Calculated properties

Compound & Space group & Case & Method & Result \\
\hline
tetragonal AgCuZn$_2$ & I-4m2, #119 & (100) surface plane, 5.6 Å thick film & r²SCAN & surface energy 1.24 J/m2 \\
trigonal Pt$_2$Ag & P-3m1, #164 & (0001) surface plane, 14.0 Å thick film & HSE & theoretical band gap 0.00 eV \\